Calculated properties

| crystal | symmetry | theory | remark | result |
|---|---|---|---|---|
| hexagonal ordered Cs0.5Na0.5YSe2 | #187 | PET-OMAD-S (machine-learned potential) | - | Hill-averaged shear modulus G_H 20.01 GPa; isotropic Young's modulus in the Voigt–Reuss–Hill (VRH) scheme 51.12 GPa; single-crystal elastic constant C11 70.44 GPa; single-crystal elastic constant C12 22.45 GPa; single-crystal elastic constant C13 22.65 GPa; single-crystal elastic constant C33 68.09 GPa |
| orthorhombic InMgS4Sc | #74 | PET-OMAD-S (machine-learned potential) | - | Hill-averaged shear modulus G_H 27.65 GPa; isotropic Young's modulus in the Voigt–Reuss–Hill (VRH) scheme 73.58 GPa; Poisson's ratio (Voigt–Reuss–Hill average) 0.330; polycrystalline longitudinal elastic wave velocity v_l 5.621 km/s; shear sound speed (polycrystalline) 2.829 km/s; Debye temperature from elastic wave velocities 340.0 K |
| triclinic BrClI4 | #1 | PBEsol+D3(BJ) | - | Hill-averaged shear modulus G_H 7.54 GPa; isotropic Young's modulus in the Voigt–Reuss–Hill (VRH) scheme 19.45 GPa; maximum zone-centre vibrational frequency of the computational cell 295.2 1/cm; Poisson's ratio (Voigt–Reuss–Hill average) 0.290 |
| tetragonal C6Nb5Zr | #123 | PET-MAD-S 1.6 (machine-learned potential) | - | Hill-averaged shear modulus G_H 146.0 GPa; isotropic Young's modulus in the Voigt–Reuss–Hill (VRH) scheme 368.5 GPa; single-crystal elastic constant C11 448.5 GPa; single-crystal elastic constant C12 224.4 GPa; single-crystal elastic constant C13 100.6 GPa; single-crystal elastic constant C33 572.7 GPa |
| tetragonal OPbSnSr2 | #123 | MACE-MPA-0 (machine-learned potential) | - | Hill-averaged shear modulus G_H 30.02 GPa; isotropic Young's modulus in the Voigt–Reuss–Hill (VRH) scheme 74.30 GPa; maximum zone-centre vibrational frequency of the computational cell 211.9 1/cm; Poisson's ratio (Voigt–Reuss–Hill average) 0.237; polycrystalline longitudinal elastic wave velocity v_l 3.654 km/s; shear sound speed (polycrystalline) 2.144 km/s |
| rhombohedral AuCV2 | #166 | PET-OMat-S (machine-learned potential) | - | Hill-averaged shear modulus G_H 83.37 GPa; isotropic Young's modulus in the Voigt–Reuss–Hill (VRH) scheme 215.8 GPa; single-crystal elastic constant C11 298.0 GPa; single-crystal elastic constant C12 95.06 GPa; single-crystal elastic constant C13 122.5 GPa; single-crystal elastic constant C33 295.8 GPa |
| Cu3YAl2O6 | C2/m | MACE-MPA-0 (machine-learned potential) | - | Hill-averaged shear modulus G_H 60.00 GPa; isotropic Young's modulus in the Voigt–Reuss–Hill (VRH) scheme 157.5 GPa; maximum zone-centre vibrational frequency of the computational cell 709.9 1/cm; Poisson's ratio (Voigt–Reuss–Hill average) 0.312; polycrystalline longitudinal elastic wave velocity v_l 6.628 km/s; shear sound speed (polycrystalline) 3.464 km/s |
| trigonal O6RuSrTe | #149 | MACE-MPA-0+D3(BJ) (machine-learned potential) | - | Hill-averaged shear modulus G_H 38.58 GPa; isotropic Young's modulus in the Voigt–Reuss–Hill (VRH) scheme 100.8 GPa; single-crystal elastic constant C11 180.9 GPa; single-crystal elastic constant C12 92.98 GPa; single-crystal elastic constant C13 50.05 GPa; single-crystal elastic constant C33 95.78 GPa |
| Li2MgZnBi2 | P-4m2 | GGA-PBEsol | - | Hill-averaged shear modulus G_H 20.63 GPa; isotropic Young's modulus in the Voigt–Reuss–Hill (VRH) scheme 52.02 GPa; single-crystal elastic constant C11 66.08 GPa; single-crystal elastic constant C12 17.35 GPa; single-crystal elastic constant C13 25.18 GPa; single-crystal elastic constant C33 58.80 GPa |
| tetragonal LaO8V2Y | #119 | PET-OMAD-S (machine-learned potential) | - | Hill-averaged shear modulus G_H 43.42 GPa; isotropic Young's modulus in the Voigt–Reuss–Hill (VRH) scheme 115.5 GPa; maximum zone-centre vibrational frequency of the computational cell 873.2 1/cm; ΔH_mix relative to YVO4 (I41/amd) and LaVO4 (I41/amd) 18.83 meV/atom; Poisson's ratio (Voigt–Reuss–Hill average) 0.331; polycrystalline longitudinal elastic wave velocity v_l 6.207 km/s |
| In5P2AsSb2 | R3m | MACE-MPA-0 (machine-learned potential) | - | Hill-averaged shear modulus G_H 19.33 GPa; isotropic Young's modulus in the Voigt–Reuss–Hill (VRH) scheme 51.31 GPa; single-crystal elastic constant C11 80.29 GPa; single-crystal elastic constant C12 35.70 GPa; single-crystal elastic constant C13 31.21 GPa; single-crystal elastic constant C33 89.33 GPa |
| triclinic AsGa6N2P2Sb | #1 | MACE-MPA-0 (machine-learned potential) | - | Hill-averaged shear modulus G_H 33.70 GPa; isotropic Young's modulus in the Voigt–Reuss–Hill (VRH) scheme 86.25 GPa; Poisson's ratio (Voigt–Reuss–Hill average) 0.280; empirical-model Hv 5.089 GPa; polycrystalline longitudinal elastic wave velocity v_l 4.634 km/s; shear sound speed (polycrystalline) 2.563 km/s |
| Mg6ZnO7 | Immm | GGA-PBEsol | - | Hill-averaged shear modulus G_H 116.3 GPa; isotropic Young's modulus in the Voigt–Reuss–Hill (VRH) scheme 282.3 GPa; Poisson's ratio (Voigt–Reuss–Hill average) 0.214; polycrystalline longitudinal elastic wave velocity v_l 8.848 km/s; shear sound speed (polycrystalline) 5.337 km/s |
| orthorhombic PtSi2Zr2 | #71 | SevenNet-0 (machine-learned potential) | - | Hill-averaged shear modulus G_H 57.55 GPa; isotropic Young's modulus in the Voigt–Reuss–Hill (VRH) scheme 155.2 GPa; Poisson's ratio (Voigt–Reuss–Hill average) 0.348; polycrystalline longitudinal elastic wave velocity v_l 5.426 km/s; shear sound speed (polycrystalline) 2.619 km/s; Debye temperature from elastic wave velocities 339.7 K |
| CsK3H4O4 | P1 | GGA-PBEsol | - | Hill-averaged shear modulus G_H 11.53 GPa; isotropic Young's modulus in the Voigt–Reuss–Hill (VRH) scheme 30.19 GPa; maximum zone-centre vibrational frequency of the computational cell 3323 1/cm; ΔH_mix relative to CsHO (Cmc21) and KHO (Cmc21) 18.79 meV/atom; Poisson's ratio (Voigt–Reuss–Hill average) 0.309; polycrystalline longitudinal elastic wave velocity v_l 3.712 km/s |
| tetragonal HgPb4S3Se2 | #107 | MACE-MPA-0 (machine-learned potential) | - | Hill-averaged shear modulus G_H 17.94 GPa; isotropic Young's modulus in the Voigt–Reuss–Hill (VRH) scheme 46.80 GPa; single-crystal elastic constant C11 80.65 GPa; single-crystal elastic constant C12 46.17 GPa; single-crystal elastic constant C13 19.29 GPa; single-crystal elastic constant C33 50.03 GPa |
| La3Tl3Se2STe3 | Cm | MACE-MPA-0 (machine-learned potential) | - | Hill-averaged shear modulus G_H 15.14 GPa; isotropic Young's modulus in the Voigt–Reuss–Hill (VRH) scheme 38.51 GPa; maximum zone-centre vibrational frequency of the computational cell 193.0 1/cm; ΔH_mix relative to LaTlSeTe (R3m) and LaTlSTe (R3m) -1.563 meV/atom; Poisson's ratio (Voigt–Reuss–Hill average) 0.272; polycrystalline longitudinal elastic wave velocity v_l 2.781 km/s |
| GaAl2P2As | I-4m2 | GFN1-xTB (tight binding) | - | Hill-averaged shear modulus G_H 34.75 GPa; isotropic Young's modulus in the Voigt–Reuss–Hill (VRH) scheme 89.12 GPa; single-crystal elastic constant C11 122.0 GPa; single-crystal elastic constant C12 29.92 GPa; single-crystal elastic constant C13 52.77 GPa; single-crystal elastic constant C33 98.78 GPa |
| monoclinic Ba2Br2CN2 | #12 | GGA-PBEsol | - | Hill-averaged shear modulus G_H 11.03 GPa; isotropic Young's modulus in the Voigt–Reuss–Hill (VRH) scheme 30.06 GPa; Poisson's ratio (Voigt–Reuss–Hill average) 0.363; polycrystalline longitudinal elastic wave velocity v_l 3.423 km/s; shear sound speed (polycrystalline) 1.589 km/s |
| rhombohedral InMn2O6Sb | #146 | PET-OMat-S (machine-learned potential) | not the ground state | Hill-averaged shear modulus G_H 61.59 GPa; isotropic Young's modulus in the Voigt–Reuss–Hill (VRH) scheme 162.0 GPa; single-crystal elastic constant C11 252.4 GPa; single-crystal elastic constant C12 124.0 GPa; single-crystal elastic constant C13 95.60 GPa; single-crystal elastic constant C33 195.3 GPa |
| tetragonal LuSbSe | #139 | r²SCAN | - | Hill-averaged shear modulus G_H 38.73 GPa; isotropic Young's modulus in the Voigt–Reuss–Hill (VRH) scheme 99.43 GPa; single-crystal elastic constant C11 138.1 GPa; single-crystal elastic constant C12 78.38 GPa; single-crystal elastic constant C13 25.82 GPa; single-crystal elastic constant C33 155.8 GPa |
| tetragonal Pd3Zr | #139 | EAM (force field) | - | Hill-averaged shear modulus G_H 24.08 GPa; isotropic Young's modulus in the Voigt–Reuss–Hill (VRH) scheme 68.80 GPa; single-crystal elastic constant C11 167.2 GPa; single-crystal elastic constant C12 155.6 GPa; single-crystal elastic constant C13 155.1 GPa; single-crystal elastic constant C33 177.6 GPa |
| orthorhombic GePd5RuSi2 | #38 | MACE-MPA-0 (machine-learned potential) | - | Hill-averaged shear modulus G_H 47.94 GPa; isotropic Young's modulus in the Voigt–Reuss–Hill (VRH) scheme 131.5 GPa; Poisson's ratio (Voigt–Reuss–Hill average) 0.371; polycrystalline longitudinal elastic wave velocity v_l 4.937 km/s; shear sound speed (polycrystalline) 2.235 km/s; Debye temperature from elastic wave velocities 306.6 K |
| orthorhombic Ag2CuTa4 | #65 | PET-OMat-S (machine-learned potential) | - | Hill-averaged shear modulus G_H 65.81 GPa; isotropic Young's modulus in the Voigt–Reuss–Hill (VRH) scheme 175.1 GPa; Poisson's ratio (Voigt–Reuss–Hill average) 0.330; polycrystalline longitudinal elastic wave velocity v_l 4.303 km/s; shear sound speed (polycrystalline) 2.166 km/s; Debye temperature from elastic wave velocities 281.4 K |